DFT results

We ran LDA on Mg2Zn3STe4 (R3m) and found that its theoretical min. direct gap is 0.513 eV.

When In₂LuAlSe₆ (R3) is calculated with r²SCAN, the volume per atom is 25 Å3/atom.

We ran MACE-MPA-0 (machine-learned potential) on MgVCl₆ (R-3) (remark: without LO-TO splitting) and found that its highest Γ-point phonon frequency is 319 cm-1.

We ran AK13 on CaMg₂Ga₂N₄ (Cm) and found that its one-third of the trace of the high-frequency dielectric tensor is 5.099 and its n_avg (long-wavelength limit, mean over directions) is 2.258.

When Hg₃ZnS₂Te₂ (Pmm2) is calculated with PBEsol, the lowest Γ-point phonon frequency excluding acoustic modes (imaginary reported as negative) is 11.88 cm-1.

We ran r²SCAN on Cd4Mg2STe5 (P3m1) and found that its electron band mass is 0.14 m_e.

We ran rVV10 on Pd2Te2IBr3 (Pm) and found that its ΔHf is -0.5 eV per atom.

When RuRhPt2 (P4/mmm) is calculated with PBEsol, the theoretical band gap Eg is 0.0 eV.

We ran HSE06 on BeTe (F-43m) (+1% biaxial strain in the (111) plane) and found that its theoretical band gap Eg is 2.7 eV. Experiment gives unstrained BeTe (F-43m) a band gap of 2.8 eV.

When CsSnTeS₂ (P1) is calculated with r²SCAN, the static relative permittivity is 9.

We ran r²SCAN on cubic SnO₂ (Pa-3) (+0.5% uniaxial strain along [111]) and found that its energy relative to the unstrained structure is 0.267 meV atom⁻¹ and its applied uniaxial stress (σ > 0 for tension) is 1.551 GPa.

When Ag2BiAsO6 (C2) is calculated with r²SCAN, the lowest Γ-point phonon frequency excluding acoustic modes (imaginary reported as negative) is 63.85 cm-1.

When Be2Si2PBi3 (C2) is calculated with PBEsol, the shear modulus (VRH average) is 37.59 GPa, the polycrystalline Young's modulus (Hill) is 93.36 GPa, the Hill-averaged Poisson ratio is 0.242, the isotropic aggregate VP is 4.152 km s⁻¹ and the vt (polycrystal) is 2.423 km s⁻¹.

We ran r²SCAN on Sr₂Bi₂Se₇ (Imma) and found that its volume per atom is 31 Å3/atom.

We ran HSE06 on TaSi₂CGe₂ (Imm2) and found that its volume per atom is 18 Å3/atom.

When HfIn₂Sn (I-4m2) is calculated with r²SCAN, the N(E) within ~0.2 eV of EF is 0.343 states/eV per atom and the ⟨vF⟩ is 6.024 10⁵ m/s.

We ran PET-OMat-S (machine-learned potential) on Ti₃NiCu₈ (P-3m1) and found that its c44 is 40.27 GPa, its Hill-averaged Poisson ratio is 0.403, its isotropic aggregate VP is 4.641 km s⁻¹, its vt (polycrystal) is 1.872 km s⁻¹ and its elastic Debye temperature θD is 269.0 K.

We ran evGW0@r²SCAN on KGeO₂H (Cmcm) and found that its theoretical min. direct gap is 7.015 eV.

We ran r²SCAN on RuIr (P-6m2) and found that its ρ0λ within the basal plane is 5.096 10⁻¹⁶ Ω m² and its ρλ figure of merit for c-axis transport is 4.782 10⁻¹⁶ Ω m².

When Mg₃BeS₄ (R-3m) is calculated with PET-MAD-S 1.6 (machine-learned potential), the volume per atom is 16 Å3/atom.

When Mg₄ZnCdSe₆ (C2/m) is calculated with PBEsol (remark: doubtful), the static relative permittivity is 29.

When Pd5Ge (C2/m) is calculated with r²SCAN, the crystal density is 11.21 g/cm^3, the mean NN distance is 2.531 Å, the unit-cell parameter a is 9.034 Å, the b lattice parameter is 4.260 Å, the unit-cell edge length c is 5.403 Å and the conventional unit-cell parameter β is 120.5 °.

We ran r²SCAN on Ba₂BO₃Br (P-3m1) and found that its electron band mass is 0.51 m_e.

We ran HSE06 on Cs₂PbCl₂At₂ (I4/mmm) and found that its theoretical min. direct gap is 3.111 eV.

When NaLi2BiBr6 (R-3) is calculated with PET-OMat-S (machine-learned potential), the lowest Γ-point phonon frequency excluding acoustic modes (imaginary reported as negative) is 46.84 cm-1.

When HfSnS₂Se₂ (Cm) is calculated with HISS, the theoretical band gap Eg is 0.8 eV.

We ran HSE06 on Li₂GeSe₃ (Imm2) and found that its crystal density is 3.793 g/cm^3, its mean NN distance is 2.394 Å, its unit-cell parameter a is 3.910 Å, its b lattice parameter is 12.12 Å, its unit-cell edge length c is 5.975 Å and its ⟨d⟩ from the Se site to its 4 NNs is 2.489 Å.

We ran PBEsol on CsKNa₂Te₂ (P4mm) and found that its orientationally averaged effective hole mass (harmonic average) is 0.912 m_e, its shear modulus (VRH average) is 7.92 GPa, its polycrystalline Young's modulus (Hill) is 20.60 GPa, its c11 is 31.27 GPa and its c12 is 6.71 GPa.

We ran PBEsol on Ga2AlAsSb2 (P3m1) (+1.5% uniaxial strain along [0001]) (remark: without LO-TO splitting) and found that its highest Γ-point phonon frequency is 320 cm-1.

We ran HSE12 on Cu2Sb-type MnAlGe (P4/nmm) (+1% biaxial strain in the (110) plane) and found that its N(E) within ~0.2 eV of EF is 0.219 states/eV per atom, its degree of spin polarisation around EF is 9.15 % and its maximum site-projected spin moment is 4.049 μB. In experiments on unstrained MnAlGe (Cu2Sb type, P4/nmm), the ordered moment is 1.7 μB (for Mn, M(I) site).

We ran r²SCAN on Ta₃Mo₅ (Im-3m) and found that its Hill-averaged Poisson ratio is 0.328, its isotropic aggregate VP is 5.420 km s⁻¹, its vt (polycrystal) is 2.744 km s⁻¹ and its elastic Debye temperature θD is 360.1 K.

When Rb₃NaCuI₅ (Imm2) is calculated with PBEsol, the one-third of the trace of the high-frequency dielectric tensor is 3.804 and the n_avg (long-wavelength limit, mean over directions) is 1.950.